DFT results

According to TASK, an Al vacancy near the interface of Si3N4 on the polar faces of Al0.25Ga0.75N (3.9 Å into the Al0.25Ga0.75N from interface 2, the N face, (000-1), of Al0.25Ga0.75N against Si3N4, at a site bonded to 4 N) (remark: one site in one model; shallow levels aren't counted; a nearby site is lower; a lower state of another sort isn't counted; the defect moves or rebonds away from this site) has an equilibrium charge state with E_F = E_VBM of Al0.25Ga0.75N of 3 e and a lowest-energy charge state with the Fermi level at the Al0.25Ga0.75N CBM of -3 e.